[r2SCAN+rVV10] single Ni adatom on the Mg(0001) surface (remark: the adatom is metastable, as it's lower once it enters or rearranges the surface): shortest distance to an Mg atom at the most stable adsorption site = 2.38 Å, height above the topmost atom of the clean surface at the most stable adsorption site = 1.36 Å, absolute value of the Hirshfeld-projected spin moment on the adatom, most stable site = 0.00 Bohr magnetons